crystal; space group; method; result
ScPtCu; Cmcm; r²SCAN; theoretical E_gap 0.0 eV
Sr2Ac3PaN6; C2/m; r²SCAN; "distance between the nearest protactinium and nitrogen atoms 2.34 Å; distance between the nearest actinium and nitrogen atoms 2.57 Å; distance between the nearest strontium and nitrogen atoms 2.76 Å"